Formula & Symmetry & System & Theory & Remark & Result \\
\hline
VRu$_2$P & Cmcm & - & r²SCAN + spin-orbit coupling & - & orbital moments (spins along a, V) -0.005 μB \\
Y2Co3Al & R-3m & - & r2SCAN & - & spin wave stiffness 648 meV Å²; exchange stiffness 10 pJ/m \\
BaYAuTe$_3$ & P2$_1$/m & 197Au Mössbauer resonance & r²SCAN+rVV10 & - & quadrupole splitting (Au) 0.40 mm/s; field gradient Vzz (Au) 3.43 ×10²¹ V/m²; field gradient's asymmetry (Au) 0.74 \\
Bi$_2$Ge$_3$S$_6$ & C2/m & negative charge carriers (e⁻) & r²SCAN + spin-orbit coupling & The undoped crystal's own electrons and holes change the coefficient by 10 μV/K or more up to 10¹⁸ per cm³ at 300 K, up to 10¹⁹ at 600 K and up to 10²⁰ at 900 K, and the second set's often at heavier doping and lower temperature too. Those values hang on the gap, and on giving electrons and holes the same relaxation time. r2SCAN usually makes a gap too narrow. HSE06 gives these bands a gap of 0.38 eV & highest power factor over relaxation time (300 K) 4.1 ×10¹⁰ W/(m K² s); highest power factor over relaxation time (600 K) 9.1 ×10¹⁰ W/(m K² s); highest power factor over relaxation time (900 K) 16 ×10¹⁰ W/(m K² s) \\
Sr2NbN3 & C2/c & Nb vacancy, in the growth that favours it most & r²SCAN with HSE06 band edges & further charges may be stable & formation energy with Fermi level at valence band top (charge +3) 0.09 eV; formation energy with Fermi level at valence band top (charge +2) 1.38 eV; formation energy with Fermi level at valence band top (charge +1) 2.09 eV \\
BaIn$_4$ & P-1 & - & r2SCAN & - & universal anisotropy index 1.5 \\
ZrSnF$_6$ & P2/c & $\mathrm{Sn_{Zr}}$ center, growth conditions most conducive to defect formation & r²SCAN+rVV10 with HSE06 band edges & further charges may be stable & formation energy with Fermi level in mid gap 0.53 eV \\
Ba5In4Te4S7 & Imm2 & electrons & HSE06 + spin-orbit coupling & - & Seebeck coefficient at 900 K (doping 1e+18 per cm³) -497 μV/K; Seebeck coefficient at 900 K (doping 1e+19 per cm³) -305 μV/K; Seebeck coefficient at 900 K (doping 1e+20 per cm³) -155 μV/K \\
Cs$_6$Br$_3$Cl$_2$ & C2/m & - & r²SCAN+rVV10 & - & nearest neighbours (Cs–Cl) 3.49 Å; nearest neighbours (Cs–Br) 3.57 Å \\
Sn4GeTe4Se & R3m & electrons & r²SCAN + spin-orbit coupling & The undoped crystal's own electrons and holes change the coefficient by 10 μV/K or more up to 10¹⁸ per cm³ at 300 K, up to 10¹⁹ at 600 K and up to 10²⁰ at 900 K, and the second set's often at heavier doping and lower temperature too. Those values hang on the gap, and on giving electrons and holes the same relaxation time. r2SCAN usually makes a gap too narrow. HSE06 gives these bands a gap of 0.17 eV & Seebeck coefficient at 600 K (doping 1e+21 per cm³) -92 μV/K \\
Ta$_3$MnRu$_4$ & Pmmm & - & r²SCAN + spin-orbit coupling & - & orbital moments (spins along b, Mn) 0.017 μB; orbital moments (spins along c, Mn) 0.018 μB \\
ZnS & P3m1 & holes in the valence band & HSE06 + spin-orbit coupling & - & Seebeck coefficient at 600 K (doping 1e+18 per cm³) 656 μV/K; Seebeck coefficient at 600 K (doping 1e+19 per cm³) 458 μV/K; Seebeck coefficient at 600 K (doping 1e+20 per cm³) 267 μV/K \\
NiAu$_2$Te$_2$ & Ibam & - & r2SCAN & - & quadrupole coupling size (Au) 122 MHz; highest NQR line (Au) 62.2 MHz; field gradient's asymmetry (Te) 0.14 \\
Sr2IrAuAl4 & Amm2 & Ir-193 Mossbauer data & r2SCAN & - & quadrupole splitting (Ir) 3.42 mm/s; field gradient Vzz (Ir) 22.2 ×10²¹ V/m²; field gradient's asymmetry (Ir) 0.04 \\
CsAu2UI8 & C2/m & - & r²SCAN+rVV10 & - & field gradient Vzz (Au) -34.0 ×10²¹ V/m²; field gradient's asymmetry (Au) 0.13 \\
Ba$_2$Ca(BO$_3$)$_2$ & C2/m & $\mathrm{K_{Ba}}$ center, growth conditions most conducive to defect formation & r²SCAN with HSE06 band edges & further charges may be stable & formation energy with Fermi level in mid gap -0.72 eV \\
Zr$_2$N$_2$Se & P6$_3$/mmc & holes in the valence band & HSE06 + spin-orbit coupling & - & highest power factor over relaxation time (300 K) 5.4 ×10¹⁰ W/(m K² s); highest power factor over relaxation time (600 K) 15 ×10¹⁰ W/(m K² s); highest power factor over relaxation time (900 K) 30 ×10¹⁰ W/(m K² s) \\
BaAgSF & P4/nmm & $\mathrm{F_{S}}$ center, growth conditions most conducive to defect formation & r²SCAN with HSE06 band edges & further charges may be stable & formation energy with Fermi level at valence band top (charge +1) 0.63 eV \\
a-O$_{0.6}$La$_{0.4}$ & - & $\mathrm{Ni_{i}}$ center & HSE06 & this method missed its lab check; a learned potential made the glass & standard deviation over sites of the vertical level above valence band (charge +3 to +2) 0.23 eV; standard deviation over sites of the vertical level above valence band (charge +2 to +1) 0.11 eV; standard deviation over sites of the vertical level above valence band (charge +1 to +2) 0.32 eV; standard deviation over sites of the vertical level above valence band (charge 0 to +1) 0.17 eV \\
Ca$_2$SnO$_4$ & Pbam & $\mathrm{Sb_{Sn}}$ center & r²SCAN with HSE06 band edges & - & unpaired electrons (charge -1) 0.00 \\
RuPd3Pt4 & I4/mmm & - & r2SCAN & - & field gradient Vzz (Ru) 0.93 ×10²¹ V/m²; field gradient's asymmetry (Ru) 0.69; quadrupole coupling size (Ru) 10.4 MHz; highest NQR line (Ru) 2.89 MHz; field gradient Vzz (Pt) -2.51 ×10²¹ V/m²; field gradient's asymmetry (Pt) 0.85 \\
SrAl$_{12}$O$_{19}$ & P6$_3$/mmc & holes in the valence band & HSE06 + spin-orbit coupling & - & highest power factor over relaxation time (300 K) 4.5 ×10¹⁰ W/(m K² s); highest power factor over relaxation time (600 K) 6.2 ×10¹⁰ W/(m K² s); highest power factor over relaxation time (900 K) 6.9 ×10¹⁰ W/(m K² s) \\
Sr$_3$Mg$_2$ & R-3c & - & r2SCAN & - & magnetic moment 0.00 μB per atom \\
Ti$_5$CrCo$_6$ & Cmmm & - & r²SCAN + spin-orbit coupling & - & orbital moments (spins along b, Cr) -0.008 μB; orbital moments (spins along a, Cr) -0.010 μB \\